Computed values

Crystal; System; Theory; Remark; C_Q (e²qQ/h) of ⁶⁷Zn [MHz]
amorphous InGaZnO4; Zn atom (bonded to 5 O at 1.94 to 2.16 Å), quenched structure 2, no defects; r²SCAN with semicore states; "such values missed their lab check; a learned potential made the glass"; -20.2